At the HSE06+D3 level, GeO2 in Pmmn shows an enthalpy of formation of -1.59 eV atom⁻¹. As measured, GeO2 (phase not stated) has a formation enthalpy of -538 kJ/mol (298 K).
According to r2SCAN meta-GGA, LuCo2SiC in No. 63 has an enthalpy of formation of -0.56 eV atom⁻¹.
At the r²SCAN+rVV10 level, layered perovskite K2ZnF4 shows an enthalpy of formation of -2.91 eV atom⁻¹.
At the r2SCAN meta-GGA level, Nd2O2(CN2) in No. 164 shows an enthalpy of formation of -2.29 eV atom⁻¹.
According to DFT (PBEsol), Ag3ICl2 in No. 63 has an enthalpy of formation of -0.34 eV atom⁻¹.
According to r²SCAN+rVV10, Na2DyCl5 in No. 14 has an enthalpy of formation of -2.41 eV atom⁻¹.
According to r2SCAN meta-GGA, KNa2PO4 in No. 121 has an enthalpy of formation of -2.39 eV atom⁻¹.
At the r²SCAN+rVV10 level, YSbSe in No. 44 (without spin polarization) shows an enthalpy of formation of -1.54 eV atom⁻¹.
According to DFT (PBE), SrNiSn3 in No. 107 has an enthalpy of formation of -0.43 eV atom⁻¹.
At the r2SCAN meta-GGA level, OsPtBe2 in No. 225 shows an enthalpy of formation of -0.36 eV atom⁻¹.
According to r2SCAN meta-GGA, Pt4Si in I4/mcm has an enthalpy of formation of -0.39 eV atom⁻¹.
According to r²SCAN+rVV10, Tl2AlSe2Br in No. 66 has an enthalpy of formation of -0.86 eV atom⁻¹.
According to r2SCAN meta-GGA, LiGdCu2As2 in No. 164 has an enthalpy of formation of -0.81 eV atom⁻¹.
At the HSE06+D3 level, Cu3TaTe2Se2 in No. 156 shows an enthalpy of formation of -0.28 eV atom⁻¹.
According to r2SCAN meta-GGA, Sr2ScSn2 in P4/mbm has an enthalpy of formation of -0.66 eV atom⁻¹.
According to r2SCAN meta-GGA, AuBe5-type HfNi5 has an enthalpy of formation of -0.32 eV atom⁻¹.
At the r²SCAN+rVV10 level, ThTe2 in P4/nmm (no spin) shows an enthalpy of formation of -1.31 eV atom⁻¹.
According to r2SCAN meta-GGA, Pd6P in No. 139 has an enthalpy of formation of -0.32 eV atom⁻¹.
At the r2SCAN meta-GGA level, M'-LuTaO4 in P2/c shows an enthalpy of formation of -3.52 eV atom⁻¹.
According to r²SCAN+rVV10, CsIr3Ge5 in No. 191 has an enthalpy of formation of -0.01 eV atom⁻¹.
At the r2SCAN meta-GGA level, CaUO4 in No. 166 (without spin polarization) shows an enthalpy of formation of -3.48 eV atom⁻¹. As measured, CaUO4 (R-3m) has a formation enthalpy of -2002.3 kJ/mol (298.15 K, solution calorimetry).
According to r2SCAN meta-GGA, Ba2Th3Ge4 in No. 164 has an enthalpy of formation of -0.69 eV atom⁻¹.
According to r²SCAN+rVV10, ThSnF8 in No. 6 has an enthalpy of formation of -3.50 eV atom⁻¹.
According to r2SCAN meta-GGA, SrLu2O4 in No. 62 has an enthalpy of formation of -3.63 eV atom⁻¹.